A Mo-for-Ti substitution in AlCo3Ti2 (Cmmm, No. 65) (1/8 substitution) was studied in r2SCAN, where its a-axis length equals 4.159 Å, its lattice parameter b equals 12.46 Å, its length of lattice vector c equals 2.950 Å, its mean dopant–neighbour distance over the 8 closest atoms equals 2.559 Å and its atomic volume change ΔΩ/Ω_0 equals 0.331 %.
Within HSE06, Al4CuCo3 (P2/m, No. 10) is found to have a calculated band gap of 0.00 eV.
Ni2RhFe (P4/mmm, No. 123) was studied in PBEsol, where its density of states within about 0.4 eV of the Fermi energy equals 1.003 states/eV per atom, its spin polarization near the Fermi level equals -13.84 %, its modulus of rigidity (Hill average) equals 110.0 GPa, its isotropic Young's modulus in the Voigt–Reuss–Hill (VRH) scheme equals 284.8 GPa, its elastic stiffness constant C11 equals 313.5 GPa and its elastic stiffness constant C12 equals 201.8 GPa.
A neutral P-site vacancy (site 1 of 2) in Ga3In3P2Sb4 (Cm, No. 8) (36-atom supercell, referenced to the pure elements) was studied in vdW-DF2 (remark: doubtful: it includes the strain energy of another functional's geometry), where its formation energy E_f equals -0.09 eV.
Ge substituting for Si in Nb4AlSiC2 (P-6m2) (1 in 4) was studied in r2SCAN+SOC, where its density of states within about 0.4 eV of the Fermi energy equals 0.369 states/eV per atom.
Within PBEsol, NiRh5Ir4 (110) (P4/mmm, No. 123) (5.7 Å thick film) is found to have a density of states within about 0.2 eV of the Fermi energy of 1.515 states/eV per atom and a maximum atom-resolved spin moment of 0.000 μB.
Li8AuCu (I4_1/a, No. 88) was studied in optB86b-vdW, where its density of states within about 0.4 eV of the Fermi energy equals 0.370 states/eV per atom.
Within HSE06, Pd4Pt3Hf (010) (Immm, No. 71) (8.0 Å thick film) (remark: doubtful: it includes the strain energy of another functional's geometry) is found to have a surface energy σ of 1.89 J m⁻².
Within r2SCAN+D3(BJ)-ATM, Zr substituting for Hf in HfAt4 (P-1) (1 in 6) (remark: doubtful: it includes the strain energy of another functional's geometry) is found to have an energy of substitution of -0.26 eV.
La substituting for Y in Mg3Y3CuSi2 (P-62m) (1 in 9) was studied in HSE06, where its density of states within about 0.4 eV of the Fermi energy equals 0.266 states/eV per atom.
Pb substituting for Si (site 5 of 6) in SnSi6C2Ge5 (R3m) (1 in 18) was studied in PET-OMat-S (machine-learned potential), where its energy of substitution equals 1.46 eV.
Within HSE06, a neutral N-site vacancy (next to 5 Ti and 1 V) in VTi5C3N3 (Pm, No. 6) (24-atom supercell) is found to have a density of states within about 0.4 eV of the Fermi energy of 0.278 states/eV per atom.
Within PET-OMat-S+D3(BJ) (machine-learned potential), CuC2N3 (Cmcm) is found to have a formation enthalpy of 0.26 eV per atom.
A neutral Rh-on-Ni antisite defect in Ni4RhTa (F-43m, No. 216) (24-atom supercell) was studied in AM05, where its density of states within about 0.4 eV of the Fermi energy equals 1.148 states/eV per atom.
Within PET-OMat-S (machine-learned potential), MoWNb2 (P4/mmm, No. 123) is found to have a bulk elastic modulus of 220 GPa.
Within HSE06, the (001) surface of K2MoO2S2 (C2/c) (8.2 Å film) is found to have a calculated min. direct gap of 3.533 eV.